[HSE06] Ga3Sc4N7 [#160]: calculated lowest direct band-gap energy E_dir = 2.340 eV
[MVS] InK2RbCl4 [#10], under biaxial strain of -1.5% in the (001) plane: calculated lowest direct band-gap energy E_dir = 3.801 eV
[HSE06] Hf2Ga2O7 [#12]: calculated lowest direct band-gap energy E_dir = 4.555 eV, hole effective mass (harmonic mean over directions) = 1.697 m_0
[HSE12] Ag3SbO4 [#218], uniaxial [110] strain of +2%, laterally clamped (remark: doubtful): calculated lowest direct band-gap energy E_dir = 1.356 eV